* α-cristobalite SiO2(101) with single silanols (one OH per surface Si) at 4.9 per nm², reaction O-MoCl4* + AlHMe2 → O-MoHCl3* + AlMe2Cl (ligand swap with a co-reactant; following O-H* + MoCl5 → O-MoCl4* + HCl; the grafted Mo is bonded to one O of the surface), 1.63 nm² slab cell: HSE06-D3(BJ)//r²SCAN+rVV10 with a CCSD(T) cluster correction (remark: not checked against measurements) E_ads of the unreacted molecule (negative = bound) -1.83 eV, reaction energy from separated reactants to separated products -0.98 eV, energy of the adsorbed products relative to the separated reactants, before desorption -2.17 eV, desorption energy of the gaseous product 1.18 eV
* the reaction SiF2I* → SiFI* + F* on Si-terminated MnP-type RhSi(011) (axes b < a < c): r²SCAN+rVV10//rev-vdW-DF2 (remark: the same calculation in rev-vdW-DF2 missed its lab check) activation barrier relative to the adsorbed reactant 0.32 eV
* F-for-O substitution in amorphous Ga-Zn oxide with 2 Ga to every 1 Zn, at an O site with original Ga–O bonds of 1.85 and 2.03 Å and Zn–O bonds of 2.12 and 2.15 Å, E_F at the CBM, referenced to ½F2 and ½O2: r²SCAN (remark: a learned potential made the glass; not checked against measurements; one site in one model) defect formation energy, q = +1 -0.74 eV
* gas-phase dissociative electron attachment e⁻ + Ir(iPr-amd)(CO)2 → Ir(iPr-amd)(CO)⁻ + CO, iPr-amd: N,N'-diisopropylacetamidinato: PBE0-D3(BJ)//ωB97X-D3(BJ) (remark: not checked against measurements) thermochemical reaction threshold ΔE(0 K) 1.83 eV
* the reaction CH2C(C)CH2* + O* → CH2C(C)CH* + OH* on Mo(111): optB88-vdW//rev-vdW-DF2 (remark: not checked against measurements) ΔE of reaction with adsorbates at infinite separation 0.27 eV
* amorphous Al2O3 with 7.2 OH per nm², reaction SiH3Cl → SiH3* + Cl*, 1.11 nm² cell: r²SCAN+rVV10 (remark: this method missed its lab check on barriers; a lower path may exist; one patch of a glass that a learned potential made; the slab has a lower form) saddle-point energy relative to the isolated reactants 0.17 eV
* Pt [#225], isolated [100] nanowire with a diameter of 0.86 nm, made, longitudinal transport at 300 K, 15 atoms per period: r²SCAN on rescaled PBEsol geometries (remark: not checked against measurements) G_ball 4.63 G₀, ballistic conductance normalised to cross-sectional area 0.615 ×10¹⁵ S/m², conductance per unit cross section relative to bulk in the ballistic limit 0.298, fraction of bulk conductivity at the same constant scattering time 0.126, majority-spin fraction of the ballistic conductance 51 %
* Ge, Sb_Ge–v_Ge pair, total spin moment of 2 μB in the -1 charge state and 1 μB in the -2 charge state: DD-r²SCAN (remark: the spin is unsure; depends on the cell's size) generalised configuration coordinate offset ΔQ between the -1 and -2 charge states 1.72 amu^½ Å, ΔR_max between charge states -1 and -2 0.08 Å
* Ru [P63/mmc], step along [0001] on the (10-10) surface, unreconstructed, terrace ending in a close pair of planes, one layer high, from the vicinal (6-1-50) surface with terraces 14.8 Å wide, second lowest-energy edge termination in PBEsol, whose least coordinated atom is Ru with 5 neighbours: r²SCAN+rVV10 on rescaled PBEsol geometries (remark: run without spin, though a magnetic state lies lower; such dipoles came out smaller than the few measured ones) step dipole moment per repeat unit (positive when it reduces the work function) 0.455 D
* cleavage of the Si–N bond by aqueous HF2⁻ in the Si(NH2)3-N(CH3)SiH3 cluster model of SiCN, 3 additional explicit water molecules, 1 M etchant, associative mechanism: ωB97M-V/SMD//B3LYP-D4 (remark: this method missed its lab check; in ωB97M-V/SMD it lies below a neighboring minimum, so is no barrier from that side) G(TS2) − G(separated reactants) for H transfer at 25 °C 39.8 kJ mol⁻¹, Gibbs energy ΔG of transition state 3 (hydrogen transfer step) with respect to infinitely separated reactants at 25 °C 42.2 kJ mol⁻¹
* aq. reaction producing HBr + SiH3(OH) from H2O + SiH3Br, 1 M undissociated species in pure water, implicit solvent only: DLPNO-CCSD(T)/CBS//B3LYP-D4 plus ωB97M-V/SMD solvation (remark: checked against only a few measurements) ΔG_rxn at 25 °C 6.7 kJ mol⁻¹
* F on O's site in amorphous In-Ga-Zn oxide (In:Ga:Zn = 3:2:1), at an O site originally bonded to Ga at 1.98 Å, Ga at 2.11 Å, In at 2.12 Å, In at 2.19 Å: r²SCAN (remark: a learned potential made the glass; not checked against measurements; one site in one model; in a larger cell the conduction band may take its electrons) (+1/−1) level's depth below the conduction band minimum -1.07 eV
* the gas-phase dissociative ionization e⁻ + SnF(NH2)3 → Sn(NH2)3⁺ + F + 2 e⁻: r²SCAN-D4//ωB97X-D3(BJ) (remark: not checked against measurements; a structure keeps a stray imaginary mode) thermochemical reaction threshold ΔE(0 K) 11.65 eV
* a-In-Ga-Zn-O (In:Ga:Zn = 1:3:6) containing an F_i defect, site where it relaxes to a fluoride ion in the -1 charge state, F coordinated to two Zn (1.97, 2.23 Å) and one In (2.27 Å), Fermi level at the CBM, referenced to ½F2: HISS (remark: a learned potential made the glass; not checked against measurements; one site in one model) defect formation energy, q = -1 -3.74 eV
* the gas-phase dissociation WO2(OiPr)2 → WO(OiPr)2 + O: B2GP-PLYP-D3(BJ)//ωB97X-D3(BJ) (remark: not checked against measurements) bond dissociation energy D_0 7.12 eV
* amorphous InGaZnO4, O atom (bonded to 2 In and 1 Ga; 3.59 Å from the defect) at interstitial H (charge -1; as H on metal; nearest metals Ga at 1.8 Å, In at 1.9 Å, Ga at 2.7 Å, Zn at 3.0 Å and In at 3.1 Å): r²SCAN (remark: such values missed their lab check; a learned potential made the glass; usually not the lowest form at this charge) electric quadrupole coupling constant C_Q of the O-17 nucleus 6.12 MHz, asymmetry parameter η of the electric field gradient tensor 0.50
* gas-phase dissociation TiCpF3 → TiCpF2 + F: ωB97M-V//ωB97X-D3(BJ) (remark: not checked against measurements) bond dissociation energy D_0 5.16 eV
* one Cu atom on free-standing pristine monolayer 1H-MoS2, at 6% biaxial tension: r²SCAN+rVV10 (remark: this method missed its lab check) E_bind at the most favourable binding site, free-atom reference, positive when bound 2.55 eV, transition-state energy for penetration relative to the free atom -0.51 eV, relative energy of the deepest site (zero: Cu atom in its bulk) 1.58 eV, E_TS for penetration vs. bulk Cu 3.62 eV
* Σ21 (111) twist grain boundary in fluorite CoSi2: r²SCAN closest Co-Co approach 2.67 Å, minimum Co-Si distance 2.17 Å, closest Si-Si approach 2.27 Å
* In-Ga-Zn oxide (amorphous, 2:1:1 metal atomic ratio), O atom (bonded to 4 In at 2.13 to 2.38 Å), pristine, quenched model 7: HSE06 on r²SCAN geometries (remark: such values missed their lab check; a learned potential made the glass; the sign means little, as η is near 1) electric quadrupole coupling constant C_Q of the O-17 nucleus 1.01 MHz
* InAs, H_i center, defect charge of +1: GGA-PBEsol (remark: the host's gap nearly or wholly closes in this functional; rough, as an atom is too loosely held to be harmonic) on-site IFC of H (softest axis) 0.4 eV/Å², on-site IFC of H (intermediate axis) 0.4 eV/Å², largest eigenvalue of the on-site force-constant matrix of H 14.9 eV/Å²
* monoclinic HfO2 [#14], La_Hf–H_i pair, N↑ − N↓ equivalent to 1 μB at q = -1 and 0 μB at q = -2, higher-lying local minimum at q = -1: HSE (remark: one charge is never the lowest (negative U); the host also self-traps holes; such energies were too low in their lab check) vertical emission energy for radiative capture of a hole by the defect in charge state -2 0.94 eV, vertical excitation energy from the VBM to the defect level, initial charge state -1 4.58 eV
* elementary step SiFI2* → SiI2* + F* on the Ni-terminated (100) surface of δ-Ni2Si (axes b < a < c): harmonic transition-state theory on RPBE//rev-vdW-DF2 (remark: a bond is so stretched that an adsorbate may be little more than its pieces) log₁₀(k_−1/s⁻¹), reverse step, per site with θ = 1 for each reacting adsorbate, T = 300 °C 5.6
* amorphous In-Ga oxide (In:Ga = 3:1), O atom (neighbours Ga at 1.83 Å (which has 4 O), In at 2.12 Å (5 O), In at 2.14 Å (6 O); 3.62 Å from the defect) at an O vacancy (charge 0; the missing O was bonded to 2 In and 1 Ga; nearest metals Ga at 1.6 Å, In at 2.0 Å, In at 2.6 Å, In at 2.9 Å and In at 3.7 Å): HSE06 on r²SCAN geometries (remark: such values missed their lab check; a learned potential made the glass) electric quadrupole coupling constant C_Q of the O-17 nucleus 5.81 MHz, asymmetry parameter η of the electric field gradient tensor 0.28